First-principles data

1. RhIn3 (space group No. 63), at 4 GPa: PBEsol density of states within about 0.2 eV of the Fermi level 0.333 states/eV per atom, enthalpy relative to the P42/mnm structure -9.79 meV/atom
2. LaCo2Zn2 (space group No. 139), with the lattice vectors of LaPt2Zn2: HSE06 density of states within about 0.2 eV of the Fermi level 0.499 states/eV per atom, spin polarisation near the Fermi level -7.44 %, shear modulus (Hill average) 21.51 GPa, Young's modulus (Hill average) 56.81 GPa, elastic constant C11 69.96 GPa, elastic constant C12 54.98 GPa